Compound, Symmetry, Method, Result
Ga₂Sn, "Fd3̄m, #227", DFT (r2SCAN), bare Drude plasma energy 10.64 eV; lowest plasmon energy ħω_pl 13.42 eV; −Re(ε)/Im(ε) at a wavelength of 633 nm 3.3; αs (opaque sample) 7 %; visible transmittance T_vis at a film thickness of 10 nm 9 %; mean interband ε″ (800–2500 nm) 104
BaMnB₂O₅, "P2₁/c, #14", r2SCAN+U, pressure derivative of the band gap 16.3 meV/GPa; calculated hydrostatic deformation potential of the gap (dE_g/dlnV) -1.20 eV; calculated logarithmic volume derivative of the minimum direct bandgap -1.26 eV; log-log slope of magnetic moment versus volume 0.05; bulk modulus 73.7 GPa